First-principles data

Carbon incorporated on the nitrogen sublattice paired with a nitrogen vacancy defect (C_N–v_N) in sinoite (disilicon dinitride oxide) (charge -1, spin 1/2, about C1 symmetry, nucleus: Si with 1 O at 1.64 Å and 2 N at 1.72 to 1.75 Å, with the most spin) was studied in HSE06 (remark: the isotropic part lacks core polarization), where its smallest-magnitude principal value of the ²⁹Si hyperfine tensor equals -755 MHz, its median-magnitude eigenvalue of A(²⁹Si) equals -756 MHz and its silicon-29 hyperfine interaction along the principal axis of strongest coupling equals -896 MHz.